DFT results

Q: What does r2SCAN+rVV10 give for trigonal InSnAsO₆ [P312, #149]?
A: The density is 6.61 g cm⁻³ and the atomization energy per atom is 4.61 eV per atom.

Q: What does r2SCAN+rVV10 give for Cs3CdCl5 [I4/mcm]?
A: The density is 3.69 g cm⁻³, the formation energy with respect to competing phases is 28 meV/atom and the atomization energy per atom is 3.19 eV per atom.

Q: What does DFT (r2SCAN) give for CuAlTe2 [P-4m2]?
A: The density is 5.24 g cm⁻³, the formation energy with respect to competing phases is 8 meV/atom and the atomization energy per atom is 3.42 eV per atom.
Experiment gives CuAlTe2 (chalcopyrite, I-42d) a density of 5.5 g/cm³.

Q: What does DFT (r2SCAN) give for hexagonal Ti₂CuN [P6₃/mmc, #194]?
A: The density is 5.81 g cm⁻³, the formation energy with respect to competing phases is 111 meV/atom, the atomization energy per atom is 5.50 eV per atom and the N(E_F) is 0.42 per eV per atom.

Q: What does DFT (r2SCAN) give for GdNiIn [P-62m]?
A: The density is 8.98 g cm⁻³, the formation energy with respect to competing phases is -4 meV/atom, the atomization energy per atom is 4.20 eV per atom and the N(E_F) is 0.61 per eV per atom.

Task: estimate the DFT (r2SCAN) result for CsNiAs [Pnma].
Answer: density 4.81 g cm⁻³, formation energy with respect to competing phases 7 meV/atom, atomization energy per atom 3.18 eV per atom and N(E_F) 0.37 per eV per atom

Task: estimate the DFT (r2SCAN) result for rhombohedral Na₃YH₂O₂ [R3̄m, #166].
Answer: density 2.88 g cm⁻³ and atomization energy per atom 3.88 eV per atom

Task: estimate the DFT (r2SCAN) result for β-cobalt (non-spin-polarized).
Answer: density 9.85 g cm⁻³, atomization energy per atom 4.23 eV per atom and N(E_F) 1.856 per eV per atom
When Co (Fm-3m) is measured, the cohesive energy is 98.7 kcal/mol (heat of sublimation at melting point). When Co (fcc, Fm-3m) is measured, the density is 8.8 g/cm³ (298 K).

Q: What does DFT (r2SCAN) give for triclinic CaCeBi₂O₆ [P1̄, #2]?
A: The density is 7.18 g cm⁻³ and the atomization energy per atom is 5.13 eV per atom.

Q: What does DFT (PBE) give for B2 TiOs [Pm3̄m, #221]?
A: The density is 13.35 g cm⁻³, the formation energy with respect to competing phases is -359 meV/atom, the atomization energy per atom is 7.55 eV per atom and the N(E_F) is 0.19 per eV per atom.

Q: What does r2SCAN+rVV10 give for CsCl-type VFe?
A: The density is 7.12 g cm⁻³, the formation energy with respect to competing phases is 56 meV/atom, the atomization energy per atom is 4.98 eV per atom and the N(E_F) is 0.80 per eV per atom.

Q: What does rev-vdW-DF2 give for monoclinic PbGeS₂ [P2₁/m, #11]?
A: The density is 6.01 g cm⁻³ and the formation energy with respect to competing phases is 51 meV/atom.

Q: What does r2SCAN+rVV10 give for tetragonal CsN₃ (cesium azide) [P4/mmm, #123]?
A: The density is 3.30 g cm⁻³ and the atomization energy per atom is 4.02 eV per atom.
Experiment gives CsN3 (I4/mcm) a density of 3.5 g/cm³ (approximate).

Q: What does DFT (r2SCAN) give for SrSn3S4 [Cm]?
A: The density is 4.51 g cm⁻³, the formation energy with respect to competing phases is 23 meV/atom and the atomization energy per atom is 3.89 eV per atom.

Q: What does DFT (r2SCAN) give for hexagonal Y₃NiPd₂Tl₃ [P6̄2m, #189]?
A: The density is 9.88 g cm⁻³, the atomization energy per atom is 4.12 eV per atom and the N(E_F) is 0.868 per eV per atom.

Q: What does r2SCAN+rVV10 give for tetragonal CaRuSiH [P4/nmm, #129]?
A: The density is 4.36 g cm⁻³, the formation energy with respect to competing phases is 116 meV/atom, the atomization energy per atom is 4.64 eV per atom and the N(E_F) is 0.30 per eV per atom.

Q: What does r2SCAN+rVV10 give for trigonal Nb₃SCl₇ [P3m1, #156]?
A: The density is 3.82 g cm⁻³, the formation energy with respect to competing phases is -60 meV/atom and the atomization energy per atom is 4.62 eV per atom.

Q: What does DFT (r2SCAN) give for rhombohedral PbMg(CO₃)₂ [R32, #155]?
A: The density is 4.99 g cm⁻³, the formation energy with respect to competing phases is 26 meV/atom and the atomization energy per atom is 5.51 eV per atom.

Q: What does r2SCAN+rVV10 give for orthorhombic LuAP?
A: The density is 8.43 g cm⁻³, the formation energy with respect to competing phases is -8 meV/atom and the atomization energy per atom is 7.06 eV per atom.
When it is measured, the density is 8.34 g/cm³ (perovskite, single crystal).

Q: What does DFT (r2SCAN) give for orthorhombic Cu₅Ga [Pmmn, #59]?
A: The density is 9.04 g cm⁻³, the formation energy with respect to competing phases is -4 meV/atom, the atomization energy per atom is 3.79 eV per atom and the N(E_F) is 0.27 per eV per atom.

Q: What does DFT (PBE) give for tetragonal Ni₃Ga₄ [P4/mmm, #123]?
A: The density is 7.89 g cm⁻³, the formation energy with respect to competing phases is 65 meV/atom, the atomization energy per atom is 3.88 eV per atom and the N(E_F) is 0.46 per eV per atom.

Task: estimate the r2SCAN+U result for orthorhombic BaMn₂O₃ [Immm, #71].
Answer: density 5.75 g cm⁻³ and formation energy with respect to competing phases -16 meV/atom

Q: What does DFT (r2SCAN) give for rhombohedral Zn₂Th₅As₂N₆ [R3̄m, #166]?
A: The density is 9.09 g cm⁻³ and the atomization energy per atom is 5.97 eV per atom.

Q: What does DFT (r2SCAN) give for PdAgAu [Imm2]?
A: The density is 13.82 g cm⁻³, the formation energy with respect to competing phases is 4 meV/atom, the atomization energy per atom is 3.58 eV per atom and the N(E_F) is 0.28 per eV per atom.

Task: estimate the DFT (r2SCAN) result for rhombohedral Mg₃Ni₂Rh₂Sn₅ [R3m, #160].
Answer: density 6.96 g cm⁻³, atomization energy per atom 3.78 eV per atom and N(E_F) 0.342 per eV per atom

Task: estimate the r2SCAN+rVV10 result for orthorhombic CeHf₂O₆ [Pmmn, #59].
Answer: density 9.35 g cm⁻³, formation energy with respect to competing phases 82 meV/atom and atomization energy per atom 7.62 eV per atom

Q: What does DFT (r2SCAN) give for tetragonal Mo₃Ge₄Si₂ [P4/nmm, #129]?
A: The density is 7.67 g cm⁻³, the formation energy with respect to competing phases is 26 meV/atom, the atomization energy per atom is 4.87 eV per atom and the N(E_F) is 0.12 per eV per atom.

Task: estimate the DFT (r2SCAN) result for tetragonal Rb₄SiO₄ (rubidium orthosilicate) [I4̄, #82].
Answer: density 3.85 g cm⁻³ and atomization energy per atom 4.20 eV per atom

Task: estimate the DFT (r2SCAN) result for Na3Sc(BO3)2 [P21/c].
Answer: density 2.91 g cm⁻³, formation energy with respect to competing phases -14 meV/atom and atomization energy per atom 5.73 eV per atom

Task: estimate the r2SCAN+rVV10 result for Cs2CaSnCl6 [Fm-3m].
Answer: density 3.25 g cm⁻³, formation energy with respect to competing phases 30 meV/atom and atomization energy per atom 3.69 eV per atom

Q: What does r2SCAN+rVV10 give for BaTh2Si6 [P6/mmm]?
A: The density is 6.53 g cm⁻³, the formation energy with respect to competing phases is 39 meV/atom, the atomization energy per atom is 5.42 eV per atom and the N(E_F) is 0.59 per eV per atom.

Q: What does DFT (r2SCAN) give for NiCuZn [P2/m]?
A: The density is 8.99 g cm⁻³, the formation energy with respect to competing phases is 17 meV/atom, the atomization energy per atom is 3.49 eV per atom and the N(E_F) is 0.30 per eV per atom.